compound & case & method & remark & ¹³C isotropic hyperfine parameter a$_{iso}$ [MHz] & dipolar ¹³C hyperfine coupling constant T (A∥ = a$_{iso}$ + 2T) [MHz] \\
\hline
4H-SiC & (Ti$_{\mathrm{Si}}$–F$_{\mathrm{i}}$) defect complex, 4H polytype, charge 0, spin 1/2, on the quasi-cubic site of Si, about Cs symmetry, nucleus: C with 4 Si at 1.88 to 1.90 Å, 5.05 Å from the atom with the most spin & r2SCAN on HSE06 geometries & this charge is never the stable one; in a test radical the isotropic part was over 25% off the all-electron value & 16.4 & 1.02 \\